Compound  Symmetry  Theory  Result
Ti4N5  I4/m, No. 87  r²SCAN  volume per atom 10 Å³ per atom
tetragonal Si3Ge(112) [diamond structure (110)]/half-Heusler YPtSb(110) interface, lattice match 2  -  r2SCAN+rVV10  interface separation energy 1.89 J/m2; shortest interfacial contact distance 2.40 Å; interface dipole Δ 1.28 eV